First-principles data

Crystal & System & Method & Remark & Result \\
\hline
gaseous In(CH2Ph)Cl2 & name: (benzyl)dichloroindium & binary-encounter-Bethe (BEB) theory on Hartree-Fock orbitals with an ωB97M-V threshold & this method missed its lab check & total electron ionization (EI) cross-section maximum 24.1 Å² \\
gaseous Co(CO)2(NO)(SMe2) & name: dicarbonyl(dimethyl sulfide)(nitrosyl)cobalt & binary-encounter-Bethe (BEB) theory on Hartree-Fock orbitals with an ωB97M-V threshold & not checked against measurements; its ionization threshold is unsure; Hartree-Fock's electronic state differs from DFT's, so it's rougher; spin-contaminated & total electron ionization (EI) cross-section maximum 18.9 Å²; electron energy at which the ionization cross section peaks 94 eV \\
gaseous CFCl2 & name: dichlorofluoromethyl radical & binary-encounter-Bethe (BEB) theory on G0W0 levels//ωB97X-D3(BJ) & this method missed its lab check & total electron ionization (EI) cross-section maximum 9.19 Å² \\
gaseous AsMe2(NHMe) & name: dimethyl(methylamino)arsine & binary-encounter-Bethe (BEB) theory on Hartree-Fock orbitals with an ωB97M-V threshold & this method missed its lab check & total electron ionization (EI) cross-section maximum 15.2 Å² \\
gaseous TiMe2 & name: dimethyltitanium & binary-encounter-Bethe (BEB) theory on G0W0 levels//ωB97X-D3(BJ) & not checked against measurements & total electron ionization (EI) cross-section maximum 12.1 Å²; electron energy at which the ionization cross section peaks 68 eV \\
gaseous Ru(allyl)2(CO)2 & name: bis(allyl)dicarbonylruthenium & binary-encounter-Bethe (BEB) theory on G0W0 levels//ωB97X-D3(BJ) & not checked against measurements & total electron ionization (EI) cross-section maximum 29.0 Å²; electron energy at which the ionization cross section peaks 76 eV \\
gaseous Al(O2CH)2 & name: bis(formato)aluminium & binary-encounter-Bethe (BEB) theory on G0W0 levels//ωB97X-D3(BJ) & this method missed its lab check & total electron ionization (EI) cross-section maximum 12.5 Å² \\
gaseous IrMeF & name: fluoro(methyl)iridium & binary-encounter-Bethe (BEB) theory on G0W0 levels//ωB97X-D3(BJ) & not checked against measurements; a ground state's spin is unsure & total electron ionization (EI) cross-section maximum 11.2 Å²; electron energy at which the ionization cross section peaks 80 eV \\